{"formula": "chalcopyrite ZnSnN2", "sg": "I-42d", "case": "+1% biaxial strain in the (001) plane", "xc": "PBEsol", "E_strain [meV atom⁻¹]": 1.321, "avg. in-plane stress (+ = tension) [GPa]": 1.566}
{"formula": "Tl2PdCl3Br", "sg": "Amm2", "case": "+0.8% uniaxial strain along [001]", "xc": "r²SCAN", "E_strain [meV atom⁻¹]": 0.100, "applied uniaxial stress (σ > 0 for tension) [GPa]": 0.126}
{"formula": "orthorhombic cobalt phosphosulfide", "sg": "Pmn2₁", "case": "under uniaxial strain of +2% in the [100] direction, other dimensions fixed", "xc": "MS-PBEl", "E_strain [meV atom⁻¹]": 4.719, "applied uniaxial stress (σ > 0 for tension) [GPa]": 5.678}
{"formula": "tetragonal ordered CaSe₀.₈Te₀.₂", "sg": "I4/m", "case": "(001) biaxial strain, ε = -2%", "xc": "r2SCAN+D3(BJ)-ATM", "E_strain [meV atom⁻¹]": 9.384, "avg. in-plane stress (+ = tension) [GPa]": -2.938}
{"formula": "HP-bismuth(III) oxide", "case": "(0001) biaxial strain, ε = -0.8%", "xc": "PET-OMat-S (machine-learned potential)", "E_strain [meV atom⁻¹]": 0.610, "avg. in-plane stress (+ = tension) [GPa]": -0.742}
{"formula": "tetragonal Cs₂O₈IBr", "sg": "I-4m2", "case": "(001) biaxial strain, ε = +1.5%", "xc": "LDA", "E_strain [meV atom⁻¹]": 1.227, "avg. in-plane stress (+ = tension) [GPa]": 0.630}
{"formula": "orthorhombic TiMo₂Si₃", "sg": "Amm2", "case": "ε_[010] = -0.75%, uniaxial", "xc": "MACE-MPA-0 (machine-learned potential)", "E_strain [meV atom⁻¹]": 0.992, "applied uniaxial stress (σ > 0 for tension) [GPa]": -2.991}
{"formula": "cubic lithium nitride", "sg": "Pm-3m", "case": "ε_[001] = -1.5%, uniaxial", "xc": "MS-PBEl", "E_strain [meV atom⁻¹]": 1.667, "applied uniaxial stress (σ > 0 for tension) [GPa]": -1.656}
{"formula": "FrCs4HBr4", "sg": "I4/m", "case": "+1.5% uniaxial strain along [100]", "xc": "PET-MAD-S 1.6 (machine-learned potential)", "E_strain [meV atom⁻¹]": 0.637, "applied uniaxial stress (σ > 0 for tension) [GPa]": 0.257}
{"formula": "kesterite Cu2ZnSnSe4", "sg": "I-4", "case": "+1% biaxial strain in the (100) plane", "xc": "PET-OMat-S (machine-learned potential)", "E_strain [meV atom⁻¹]": 0.878, "avg. in-plane stress (+ = tension) [GPa]": 0.605}
{"formula": "K4GaBr5", "sg": "I4", "case": "+3% biaxial strain in the (001) plane", "xc": "WC", "E_strain [meV atom⁻¹]": 7.083, "avg. in-plane stress (+ = tension) [GPa]": 0.998}
{"formula": "cubic carbon", "sg": "Fd-3m", "case": "ε_[111] = +2.4%, uniaxial", "xc": "r²SCAN", "E_strain [meV atom⁻¹]": 11.79, "applied uniaxial stress (σ > 0 for tension) [GPa]": 27.18}